cubic Ca<sub>6</sub>AlSnO<sub>2</sub> in Fm-3m, (001) biaxial strain, ε = -1.5%
functional: PET-MAD-S 1.6 (machine-learned potential)
energy relative to the unstrained cell: 3.444 meV/atom
mean in-plane stress, positive in tension: -1.752 GPa

tetragonal CaTaN<sub>2</sub> in I4<sub>1</sub>/amd
functional: PET-OMAD-S (machine-learned potential)
bulk modulus: 209 GPa